Computed values

otherwise H-saturated 4H-SiC(000-1), reaction SiF4(g) → SiF3* + F* (dissociative adsorption) at two neighbouring top atoms (bare C and bare C), 0.98 nm² cell by r2SCAN+rVV10 (remark: its electronic state is in doubt) → R(Si-C) in the transition-state geometry, new bond 2.47 angstrom, R(F-C) in the transition-state geometry, new bond 2.92 angstrom, transition-state interatomic distance of the Si–F bond broken in the reaction 1.59 angstrom, lower bound on the size of the imaginary frequency along the reaction coordinate at the TS 426 cm⁻¹